Calculated properties

According to DFT-HSE06, an antimony dopant on an aluminum site (SbAl) in alpha-Al2O3 in #167 (charge +1, spin 1/2, about C3 symmetry, nucleus: Al with 6 O at 1.83 to 2.00 Å, 3.47 Å from the atom with the most spin, mean of 3 alike) (remark: this charge is never the stable one; the isotropic part lacks core polarization) has a smallest-magnitude principal value of the ²⁷Al hyperfine tensor of -1.03 MHz, a ²⁷Al principal hyperfine constant Aii (middle in magnitude) of -2.32 MHz and an aluminum-27 A-tensor principal value with the largest magnitude of -2.74 MHz.
At the DFT-HSE06 level, a nitrogen interstitial (N_{i}) in wurtzite AlN (charge +1, spin 1, about Cs symmetry, nucleus: Al with 4 N at 1.86 to 1.90 Å, 4.43 Å from the atom with the most spin, mean of 2 alike) (remark: the isotropic part lacks core polarization) shows a smallest-magnitude principal value of the ²⁷Al hyperfine tensor of 2.19 MHz, a ²⁷Al principal hyperfine constant Aii (middle in magnitude) of 2.27 MHz and an aluminum-27 A-tensor principal value with the largest magnitude of 3.70 MHz.